DFT results

* wurtzite GaN (P63mc), Cd on Ga's site next to Cd on Ga's site, charge -1, spin 1/2, about Cs symmetry, nucleus: Ga with 4 N at 1.90 to 1.96 Å, 3.09 Å from the atom with the most spin: PBEsol on HSE06 geometries (remark: the isotropic part lacks core polarization) ⁶⁹Ga isotropic hyperfine coupling -16.2 MHz, dipolar hyperfine coupling T(⁶⁹Ga) (A∥ = A_iso + 2T) -0.33 MHz